Calculated properties

polar o-ZrO$_{2}$ with 6.25% of the cations replaced by Yb and 1.56% of the O sites left vacant as compensation, stress-free cell, one SQS of composition Zr$_{30}$Yb$_{2}$O$_{63}$, uniform +P to -P reversal, polar ↔ spacer layers by r2SCAN+rVV10 (remark: this method missed its lab check; real films switch at far lower fields) → intrinsic coercive field from the path's steepest slope (forward) 7.4 MV/cm, intrinsic coercive field from the path's steepest slope (backward) 6.3 MV/cm
polar o-HfO$_{2}$ with 6.25% of the cations replaced by Ni and 3.12% of the O sites left vacant as compensation, 0 GPa, one Hf$_{30}$Ni$_{2}$O$_{62}$ quasirandom supercell, spatially uniform +P to −P switching, tetragonal pathway by r²SCAN (remark: the same calculation in r2SCAN+rVV10 missed its lab check; the tetragonal structure is distorted; real films switch at far lower fields) → intrinsic coercive field from the path's steepest slope (forward) 25.7 MV/cm, intrinsic coercive field from the path's steepest slope (backward) 14.7 MV/cm
noncentrosymmetric orthorhombic Pca2₁ polymorph of ZrO$_{2}$, +2% biaxially strained (111) film, homogeneous polarization reversal along the T-phase path by GGA-PBEsol (remark: the same calculation in r2SCAN+rVV10 missed its lab check; real films switch at far lower fields) → intrinsic coercive field from the path's steepest slope (forward) 8.2 MV/cm, intrinsic coercive field from the path's steepest slope (backward) 8.2 MV/cm
La- and Ta-codoped o-HfO$_{2}$ (Pca2₁), La at 12.5% and Ta at 12.5% of the cation sublattice, 0 GPa, one Hf$_{24}$La$_{4}$Ta$_{4}$O$_{64}$ quasirandom supercell, spatially uniform +P to −P switching, tetragonal pathway by r2SCAN+rVV10 (remark: this method missed its lab check; the polar phase is strongly distorted; the tetragonal structure is no minimum here, so the path may pass by others; real films switch at far lower fields) → intrinsic coercive field from the path's steepest slope (forward) 16.0 MV/cm, intrinsic coercive field from the path's steepest slope (backward) 11.5 MV/cm
w-Al$_{0.67}$Sc$_{0.33}$N:Ga with Ga at 8.33% of cation sites, (0001) film with ε$_{xx}$ = ε$_{yy}$ = 0% in the film plane, one Al$_{28}$Sc$_{16}$Ga$_{4}$N$_{48}$ SQS supercell, all dipoles reversed together via the layered hexagonal structure by GGA-PBEsol (remark: the same calculation in r2SCAN+rVV10 missed its lab check; real films switch at far lower fields) → intrinsic coercive field from the path's steepest slope (forward) 19.7 MV/cm, intrinsic coercive field from the path's steepest slope (backward) 19.8 MV/cm
w-AlN:Gd with Gd at 16.7% of cation sites, (0001) film with ε$_{xx}$ = ε$_{yy}$ = +3% in the film plane, one Al$_{40}$Gd$_{8}$N$_{48}$ SQS supercell, all dipoles reversed together via the layered hexagonal structure by r2SCAN+rVV10 (remark: this method missed its lab check; real films switch at far lower fields) → intrinsic coercive field from the path's steepest slope (forward) 23.8 MV/cm, intrinsic coercive field from the path's steepest slope (backward) 23.5 MV/cm
ZrO$_{2}$ (Pca2₁) doped with Ce at 3.12% of the cation sublattice, 0 GPa, one Zr$_{31}$CeO$_{64}$ quasirandom supercell, spatially uniform +P to −P switching, tetragonal pathway by GGA-PBEsol (remark: the same calculation in r2SCAN+rVV10 missed its lab check; real films switch at far lower fields) → intrinsic coercive field from the path's steepest slope (forward) 9.6 MV/cm, intrinsic coercive field from the path's steepest slope (backward) 9.6 MV/cm
charge-compensated Gd/Ga co-doped polar orthorhombic Hf$_{0.5}$Zr$_{0.5}$O$_{2}$ (Pca2_1) with Gd on 6.25% and Ga on 6.25% of cation sites and vacancies on 3.12% of O sites, 0 GPa, one Hf$_{14}$Zr$_{14}$Gd$_{2}$Ga$_{2}$O$_{62}$ quasirandom supercell, spatially uniform +P to −P switching, cross-plane oxygen motion through Pbcm by r2SCAN+rVV10 (remark: this method missed its lab check; includes an atom's hop to another site; real films switch at far lower fields) → intrinsic coercive field from the path's steepest slope (forward) 19.8 MV/cm, intrinsic coercive field from the path's steepest slope (backward) 15.4 MV/cm
polar o-ZrO$_{2}$ with 6.25% of the cations replaced by Sc and 1.56% of the O sites left vacant as compensation, 0 GPa, one Zr$_{30}$Sc$_{2}$O$_{63}$ quasirandom supercell, spatially uniform +P to −P switching, cross-plane oxygen motion through Pbcm by GGA-PBEsol (remark: the same calculation in r2SCAN+rVV10 missed its lab check; real films switch at far lower fields) → intrinsic coercive field from the path's steepest slope (forward) 15.1 MV/cm, intrinsic coercive field from the path's steepest slope (backward) 14.8 MV/cm
Y- and Nb-codoped o-HfO$_{2}$ (Pca2₁), Y at 12.5% and Nb at 12.5% of the cation sublattice, 0 GPa, one Hf$_{24}$Y$_{4}$Nb$_{4}$O$_{64}$ quasirandom supercell, spatially uniform +P to −P switching, tetragonal pathway by GGA-PBEsol (remark: the same calculation in r2SCAN+rVV10 missed its lab check; real films switch at far lower fields) → intrinsic coercive field from the path's steepest slope (forward) 10.8 MV/cm, intrinsic coercive field from the path's steepest slope (backward) 13.3 MV/cm
w-Al$_{0.75}$Sc$_{0.25}$N with 12.5% Ti and 4.17% compensating vacancies on the cation sublattice, zero stress, single Al$_{28}$Sc$_{12}$Ti$_{6}$N$_{48}$ SQS, homogeneous polarization switching via the nonpolar h-BN-like phase by r²SCAN (remark: the same calculation in r2SCAN+rVV10 missed its lab check; real films switch at far lower fields) → intrinsic coercive field from the path's steepest slope (forward) 6.5 MV/cm, intrinsic coercive field from the path's steepest slope (backward) 8.8 MV/cm
polar o-ZrO$_{2}$ with 3.12% of the cations replaced by Ba and 1.56% of the O sites left vacant as compensation, stress-free cell, one SQS of composition Zr$_{31}$BaO$_{63}$, uniform +P to -P reversal, polar ↔ spacer layers by GGA-PBEsol (remark: the same calculation in r2SCAN+rVV10 missed its lab check; real films switch at far lower fields) → intrinsic coercive field from the path's steepest slope (forward) 9.2 MV/cm, intrinsic coercive field from the path's steepest slope (backward) 7.1 MV/cm
polar o-Hf$_{0.5}$Zr$_{0.5}$O$_{2}$ with 3.12% of the cations replaced by Ca and 1.56% of the O sites left vacant as compensation, (111) film, 0% biaxial strain, Zr$_{16}$Hf$_{15}$CaO$_{63}$ SQS cell, homogeneous polarization switching via the tetragonal phase by r2SCAN+rVV10 (remark: this method missed its lab check; real films switch at far lower fields) → intrinsic coercive field from the path's steepest slope (forward) 10.3 MV/cm, intrinsic coercive field from the path's steepest slope (backward) 9.2 MV/cm
Hf$_{0.5}$Zr$_{0.5}$O$_{2}$ (Pca2₁) doped with Ge at 6.25% of the cation sublattice, (001)-oriented film at +1% epitaxial strain, biaxial, one Hf$_{15}$Zr$_{15}$Ge$_{2}$O$_{64}$ special quasirandom structure, uniform switching in which polar layers become spacers and vice versa by r2SCAN+rVV10 (remark: this method missed its lab check; the path passes a structure below both polar states; real films switch at far lower fields) → intrinsic coercive field from the path's steepest slope (forward) 18.5 MV/cm, intrinsic coercive field from the path's steepest slope (backward) 19.9 MV/cm
La- and Nb-codoped o-ZrO$_{2}$ (Pca2₁), La at 6.25% and Nb at 6.25% of the cation sublattice, 0 GPa, one Zr$_{28}$La$_{2}$Nb$_{2}$O$_{64}$ quasirandom supercell, spatially uniform +P to −P switching, tetragonal pathway by r²SCAN (remark: the same calculation in r2SCAN+rVV10 missed its lab check; probably an upper bound; real films switch at far lower fields) → intrinsic coercive field from the path's steepest slope (forward) 6.6 MV/cm, intrinsic coercive field from the path's steepest slope (backward) 6.9 MV/cm
w-AlN:B with B at 4.17% of cation sites, (0001) film with ε$_{xx}$ = ε$_{yy}$ = -3% in the film plane, one Al$_{46}$B$_{2}$N$_{48}$ SQS supercell, all dipoles reversed together via the layered hexagonal structure by GGA-PBEsol (remark: the same calculation in r2SCAN+rVV10 missed its lab check; real films switch at far lower fields) → intrinsic coercive field from the path's steepest slope (forward) 50.3 MV/cm, intrinsic coercive field from the path's steepest slope (backward) 50.2 MV/cm
w-GaN:Sc with Sc at 33.3% of cation sites, (0001) film with ε$_{xx}$ = ε$_{yy}$ = -3% in the film plane, one Ga$_{32}$Sc$_{16}$N$_{48}$ SQS supercell, all dipoles reversed together via the layered hexagonal structure by r2SCAN+rVV10 (remark: this method missed its lab check; real films switch at far lower fields) → intrinsic coercive field from the path's steepest slope (forward) 40.0 MV/cm, intrinsic coercive field from the path's steepest slope (backward) 42.3 MV/cm
charge-compensated Gd/Ga co-doped polar orthorhombic Hf$_{0.5}$Zr$_{0.5}$O$_{2}$ (Pca2_1) with Gd on 3.12% and Ga on 3.12% of cation sites and vacancies on 1.56% of O sites, 0 GPa, one Hf$_{15}$Zr$_{15}$GdGaO$_{63}$ quasirandom supercell, spatially uniform +P to −P switching, cross-plane oxygen motion through Pbcm by r2SCAN+rVV10 (remark: this method missed its lab check; real films switch at far lower fields) → intrinsic coercive field from the path's steepest slope (forward) 15.2 MV/cm, intrinsic coercive field from the path's steepest slope (backward) 14.4 MV/cm
polar orthorhombic (Pca21) HfO$_{2}$ with Al on 3.12% of the cation sites and F on 1.56% of the anion sites, 0 GPa, one Hf$_{31}$AlO$_{63}$F quasirandom supercell, spatially uniform +P to −P switching, tetragonal pathway by DFT-LDA (remark: the same calculation in r2SCAN+rVV10 missed its lab check; the tetragonal structure is distorted; real films switch at far lower fields) → intrinsic coercive field from the path's steepest slope (forward) 21.1 MV/cm, intrinsic coercive field from the path's steepest slope (backward) 20.6 MV/cm
polar orthorhombic (Pca21) HfO2 with Gd on 3.12% of the cation sites, Sc on 3.12% of the cation sites and compensating vacancies on 1.56% of the O sites, stress-free, one quasi-random Hf30GdScO63 cell, uniform polarization reversal through the tetragonal structure by r2SCAN+rVV10 (remark: this method missed its lab check; real films switch at far lower fields) → intrinsic coercive field from the path's steepest slope (forward) 15.8 MV/cm, intrinsic coercive field from the path's steepest slope (backward) 14.5 MV/cm
w-GaN:Sc with Sc at 41.7% of cation sites, (0001) film with ε$_{xx}$ = ε$_{yy}$ = -3% in the film plane, one Ga$_{28}$Sc$_{20}$N$_{48}$ SQS supercell, all dipoles reversed together via the layered hexagonal structure by r²SCAN (remark: the same calculation in r2SCAN+rVV10 missed its lab check; real films switch at far lower fields) → intrinsic coercive field from the path's steepest slope (forward) 37.9 MV/cm, intrinsic coercive field from the path's steepest slope (backward) 37.3 MV/cm
HfO$_{2}$ (Pca2₁) doped with Ce at 6.25% of the cation sublattice, (111) film with ε$_{xx}$ = ε$_{yy}$ = -3% in the film plane, one Hf$_{30}$Ce$_{2}$O$_{64}$ SQS supercell, homogeneous reversal via space group Pbcm, O atoms traversing the cation planes by r²SCAN (remark: the same calculation in r2SCAN+rVV10 missed its lab check; real films switch at far lower fields) → intrinsic coercive field from the path's steepest slope (forward) 19.5 MV/cm, intrinsic coercive field from the path's steepest slope (backward) 16.9 MV/cm
charge-compensated Al/Ce co-doped polar orthorhombic Hf$_{0.5}$Zr$_{0.5}$O$_{2}$ (Pca2_1) with Al on 6.25% and Ce on 3.12% of cation sites and vacancies on 1.56% of O sites, 0 GPa, one Zr$_{15}$Hf$_{14}$Al$_{2}$CeO$_{63}$ quasirandom supercell, spatially uniform +P to −P switching, cross-plane oxygen motion through Pbcm by DFT-LDA (remark: the same calculation in r2SCAN+rVV10 missed its lab check; real films switch at far lower fields) → intrinsic coercive field from the path's steepest slope (forward) 14.5 MV/cm, intrinsic coercive field from the path's steepest slope (backward) 15.0 MV/cm
w-GaN:In with In at 33.3% of cation sites, (0001) film with ε$_{xx}$ = ε$_{yy}$ = -1% in the film plane, one Ga$_{32}$In$_{16}$N$_{48}$ SQS supercell, all dipoles reversed together via the layered hexagonal structure by DFT-LDA (remark: the same calculation in r2SCAN+rVV10 missed its lab check; real films switch at far lower fields) → intrinsic coercive field from the path's steepest slope (forward) 46.3 MV/cm, intrinsic coercive field from the path's steepest slope (backward) 46.3 MV/cm
w-AlN:Sc with Sc at 25% of cation sites, (0001) film with ε$_{xx}$ = ε$_{yy}$ = +1% in the film plane, one Al$_{36}$Sc$_{12}$N$_{48}$ SQS supercell, all dipoles reversed together via the layered hexagonal structure by DFT-LDA (remark: the same calculation in r2SCAN+rVV10 missed its lab check; real films switch at far lower fields) → intrinsic coercive field from the path's steepest slope (forward) 19.1 MV/cm, intrinsic coercive field from the path's steepest slope (backward) 18.6 MV/cm
polar orthorhombic (Pca21) Hf$_{0.5}$Zr$_{0.5}$O$_{2}$ with V on 6.25% of the cation sites and N on 3.12% of the anion sites, 0 GPa, one Hf$_{15}$Zr$_{15}$V$_{2}$O$_{62}$N$_{2}$ quasirandom supercell, spatially uniform +P to −P switching, cross-plane oxygen motion through Pbcm by r2SCAN+rVV10 (remark: this method missed its lab check; real films switch at far lower fields) → intrinsic coercive field from the path's steepest slope (forward) 14.5 MV/cm, intrinsic coercive field from the path's steepest slope (backward) 14.5 MV/cm
Gd- and Nb-codoped o-ZrO$_{2}$ (Pca2₁), Gd at 3.12% and Nb at 3.12% of the cation sublattice, 0 GPa, one Zr$_{30}$GdNbO$_{64}$ quasirandom supercell, spatially uniform +P to −P switching, tetragonal pathway by GGA-PBEsol (remark: the same calculation in r2SCAN+rVV10 missed its lab check; real films switch at far lower fields) → intrinsic coercive field from the path's steepest slope (forward) 9.7 MV/cm, intrinsic coercive field from the path's steepest slope (backward) 9.8 MV/cm
polar orthorhombic (Pca21) ZrO2 with Ge on 3.12% of the cation sites, stress-free, one quasi-random Zr31GeO64 cell, uniform polarization reversal with oxygen crossing the cation planes, through Pbcm by r2SCAN+rVV10 (remark: this method missed its lab check; real films switch at far lower fields) → intrinsic coercive field from the path's steepest slope (forward) 14.5 MV/cm, intrinsic coercive field from the path's steepest slope (backward) 14.5 MV/cm
wurtzite AlN with Gd on 8.33% of the cation sites, (0001) film at -3% biaxial strain, one quasi-random Al44Gd4N48 cell, uniform polarization reversal through the layered hexagonal structure by GGA-PBEsol (remark: the same calculation in r2SCAN+rVV10 missed its lab check; real films switch at far lower fields) → intrinsic coercive field from the path's steepest slope (forward) 56.6 MV/cm, intrinsic coercive field from the path's steepest slope (backward) 57.9 MV/cm
w-Al$_{0.83}$Sc$_{0.17}$N:Gd with Gd at 12.5% of cation sites, zero stress, single Al$_{34}$Sc$_{8}$Gd$_{6}$N$_{48}$ SQS, homogeneous polarization switching via the nonpolar h-BN-like phase by r2SCAN+rVV10 (remark: this method missed its lab check; real films switch at far lower fields) → intrinsic coercive field from the path's steepest slope (forward) 19.3 MV/cm, intrinsic coercive field from the path's steepest slope (backward) 21.6 MV/cm
wurtzite-type AlN with calcium substituted on 25% and zirconium on 25% of the cation sites, zero stress, single Al$_{24}$Ca$_{12}$Zr$_{12}$N$_{48}$ SQS, homogeneous polarization switching via the nonpolar h-BN-like phase by r²SCAN (remark: the same calculation in r2SCAN+rVV10 missed its lab check; real films switch at far lower fields) → intrinsic coercive field from the path's steepest slope (forward) 14.0 MV/cm, intrinsic coercive field from the path's steepest slope (backward) 13.5 MV/cm
polar o-Hf$_{0.5}$Zr$_{0.5}$O$_{2}$ with 6.25% of the cations replaced by Cr and 1.56% of the O sites left vacant as compensation, stress-free cell, one SQS of composition Hf$_{15}$Zr$_{15}$Cr$_{2}$O$_{63}$, uniform +P to -P reversal, polar ↔ spacer layers by GGA-PBEsol (remark: the same calculation in r2SCAN+rVV10 missed its lab check; another path to the same state is lower; real films switch at far lower fields) → intrinsic coercive field from the path's steepest slope (forward) 14.5 MV/cm, intrinsic coercive field from the path's steepest slope (backward) 9.3 MV/cm